Computed values

Ba2NiO3 (space group Cmcm, no. 63), transition: Néel
functional: r2SCAN+U fit to orders, Monte Carlo
Néel temperature by the fit to orders: 182 K

LiMn2AgAs2 (space group P4_222, no. 93), transition: Néel
functional: r2SCAN fit to orders, Monte Carlo
Néel temperature by the fit to orders: 433 K